Computed values

indium gallium oxide (amorphous, 1 In per 2 Ga), O atom (bonded to 2 In and 2 Ga; 3.01 Å from the defect) at an O vacancy holding one H (charge +1; as H on metal; the missing O was bonded to 3 Ga; nearest metals Ga at 1.9 Å, Ga at 2.3 Å, Ga at 2.7 Å, Ga at 2.9 Å and Ga at 2.9 Å) / DFT (r2SCAN) (remark: not checked against measurements; a learned potential made the glass; without the cell's charged background, about 0.2 eV higher per unit of positive charge; with the core hole its sign may differ) / initial-state O 1s core-level binding energy shift relative to the O average in the defect-free film: 0.39 eV / O 1s binding energy shift without final-state effects, relative to the same atom in the absence of the defect: -0.07 eV
amorphous In-Ga-Zn oxide (In:Ga:Zn = 5:1:3), O atom (bonded to 4 In; 2.89 Å from the defect) at an O vacancy (charge 0; the missing O was bonded to 2 In and 2 Zn; nearest metals Zn at 1.6 Å, Zn at 1.7 Å, In at 2.0 Å, In at 2.3 Å and Ga at 3.3 Å) / DFT (r2SCAN) (remark: not checked against measurements; a learned potential made the glass; the structure isn't a minimum in HSE06; with the core hole its sign may differ) / initial-state O 1s core-level binding energy shift relative to the O average in the defect-free film: 0.38 eV / O 1s binding energy shift without final-state effects, relative to the same atom in the absence of the defect: 0.12 eV
amorphous oxide with a metal composition of In:Ga:Zn = 2:1:2, O atom (bonded to 1 In, 1 Ga and 1 Zn; 2.68 Å from the defect) at interstitial H (charge +1; as a hydroxyl; nearest metals Zn at 2.5 Å, Ga at 2.5 Å, Zn at 2.5 Å, In at 2.7 Å and In at 2.7 Å) / DFT (r2SCAN) (remark: not checked against measurements; a learned potential made the glass; includes a lasting rearrangement of the glass; without the cell's charged background, about 0.2 eV higher per unit of positive charge; with the core hole its sign may differ) / initial-state O 1s core-level binding energy shift relative to the O average in the defect-free film: 0.11 eV / O 1s binding energy shift without final-state effects, relative to the same atom in the absence of the defect: 0.30 eV
indium gallium oxide (amorphous, 1 In per 5 Ga), O atom (bonded to 3 Ga; 2.71 Å from the defect) at interstitial H (charge +1; as a hydroxyl; nearest metals Ga at 2.3 Å, Ga at 2.5 Å, Ga at 2.6 Å, Ga at 3.0 Å and Ga at 3.2 Å) / DFT (r2SCAN) (remark: not checked against measurements; a learned potential made the glass; without the cell's charged background, about 0.2 eV higher per unit of positive charge; with the core hole its sign may differ) / initial-state O 1s core-level binding energy shift relative to the O average in the defect-free film: 0.07 eV / O 1s binding energy shift without final-state effects, relative to the same atom in the absence of the defect: 0.15 eV
gallium zinc oxide (amorphous, 1 Ga per 5 Zn), O atom (bonded to 1 Ga and 2 Zn; 3.69 Å from the defect) at interstitial H (charge -1; as a hydroxyl; nearest metals Zn at 2.4 Å, Zn at 2.5 Å, Zn at 2.5 Å, Zn at 2.6 Å and Ga at 2.8 Å) / DFT (r2SCAN) (remark: not checked against measurements; a learned potential made the glass; metals trap two of the electrons, and in HSE06 such forms are almost never as stable as charge +1; includes a lasting rearrangement of the glass; without the cell's charged background, about 0.2 eV higher per unit of positive charge; with the core hole its sign may differ) / initial-state O 1s core-level binding energy shift relative to the O average in the defect-free film: -0.09 eV / O 1s binding energy shift without final-state effects, relative to the same atom in the absence of the defect: 0.15 eV
amorphous oxide with a metal composition of In:Ga:Zn = 1:3:2, O atom (bonded to 1 In and 2 Ga; 3.03 Å from the defect) at an O vacancy with one H 2.5 Å away (charge -1; as H on metal; the missing O was bonded to 2 In, 1 Ga and 1 Zn; the metals nearest to the vacant site are In at 1.8 Å, In at 1.9 Å, Ga at 2.3 Å, Zn at 2.5 Å and Zn at 3.7 Å) / DFT (r2SCAN) (remark: not checked against measurements; a learned potential made the glass; metals trap two of the electrons, and in HSE06 such forms are almost never as stable as charge +1; without the cell's charged background, about 0.2 eV higher per unit of positive charge; with the core hole its sign may differ) / initial-state O 1s core-level binding energy shift relative to the O average in the defect-free film: 0.39 eV / O 1s binding energy shift without final-state effects, relative to the same atom in the absence of the defect: -0.23 eV
amorphous oxide with a metal composition of In:Ga:Zn = 1:4:1, O atom (neighbours Zn at 1.93 Å (which has 5 O), Zn at 1.95 Å (4 O), Ga at 2.05 Å (5 O), In at 2.47 Å (4 O); 3.47 Å from the defect) at an O vacancy (charge 0; the missing O was bonded to 1 In, 1 Ga and 1 Zn; nearest metals Ga at 1.5 Å, In at 1.8 Å, Zn at 2.5 Å, Ga at 3.3 Å and Ga at 3.5 Å) / DFT (r2SCAN) (remark: not checked against measurements; a learned potential made the glass; with the core hole its sign may differ) / initial-state O 1s core-level binding energy shift relative to the O average in the defect-free film: -0.33 eV / O 1s binding energy shift without final-state effects, relative to the same atom in the absence of the defect: -0.41 eV
indium gallium oxide (amorphous, 1 In per 1 Ga), O atom (bonded to 3 In; 2.74 Å from the defect) at an O vacancy (charge +2; the missing O was bonded to 2 In and 2 Ga; nearest metals Ga at 2.0 Å, Ga at 2.1 Å, In at 2.4 Å, In at 2.5 Å and Ga at 3.2 Å) / DFT (r2SCAN) (remark: not checked against measurements; a learned potential made the glass; without the cell's charged background, about 0.2 eV higher per unit of positive charge; with the core hole its sign may differ) / initial-state O 1s core-level binding energy shift relative to the O average in the defect-free film: 0.12 eV / O 1s binding energy shift without final-state effects, relative to the same atom in the absence of the defect: 0.32 eV